First-principles data

Sn2Rb2O3 (space group R-3m, no. 166) / r2SCAN+rVV10 / calculated density: 4.76 g/cm³ / energy above the lowest-energy combination of other phases: -53 meV atom⁻¹ / E_coh: 4.04 eV atom⁻¹
tetragonal LaVO4 (space group I41/amd) / DFT-r2SCAN / calculated density: 4.62 g/cm³ / energy above the lowest-energy combination of other phases: -172 meV atom⁻¹ / E_coh: 6.61 eV atom⁻¹